DFT results

compound, space group, system, theory, remark, result
rhombohedral lithium chromate, R-3, "N on the O site (site 3 of 4), 1 in 24", GGA-PBEsol, doubtful, calculated widest gap near the Fermi level 1.773 eV
cubic HfGa7, Fm-3m, "Sn on the Ga site (next to 12 Ga), 1 in 28", SG4, doubtful: it includes the strain energy of another functional's geometry, substitution energy 0.4 eV